| formula | space group | system | functional | remark | result |
|---|---|---|---|---|---|
| Ta₂WMoC₄ | Amm2 | (010)-plane biaxial strain: +1.5% | r2SCAN | - | density of states within about 0.2 eV of the Fermi level 0.596 states/eV per atom; mean in-plane stress, positive in tension 10.55 GPa |
| hafnium(IV) sulfide | - | sheet | LDA | - | lowest optical phonon at the zone centre (negative if imaginary) 155.3 cm⁻¹ |
| In₃GaTe₄ | I422 | ε_[001] = -0.8%, uniaxial | MACE-MPA-0 (machine-learned potential) | - | energy relative to the unstrained cell 0.301 meV/atom; uniaxial stress, positive in tension -0.374 GPa |
| NbW | Pm-3m | - | PBE | - | density 13.51 g/cm³; mean distance to the nearest neighbour 2.806 Å; lattice constant a 3.240 Å; shortest distance from W to another atom 2.806 Å |
| PdNi₃SiGe₃ | Pm | - | PW91 | doubtful: it includes the strain energy of another functional's geometry | formation energy -0.3 eV per atom |
| TiTa | Cmmm | on the lattice of HfTa | LDA | - | density of states within about 0.2 eV of the Fermi level 1.989 states/eV per atom; mean Fermi velocity 3.233 10⁵ m/s |
| In2AlAs3 | P3m1 | - | MACE-MPA-0 (machine-learned potential) | - | elastic constant C44 19.69 GPa; Poisson's ratio (Hill average) 0.320; Vickers hardness (empirical estimate) 3.470 GPa; longitudinal speed of sound in a polycrystal 4.229 km/s; transverse speed of sound in a polycrystal 2.174 km/s; elastic Debye temperature 240.4 K |
| Al₄B₄N₇P | Pmm2 | - | rev-vdW-DF2 | - | volume 12 Å³ per atom |